formula & space group & functional & remark & calculated band gap E$_g$ [eV] \\
\hline
CsSmSe2 & R-3m & HSE06 & 4f levels left out & 2.55 \\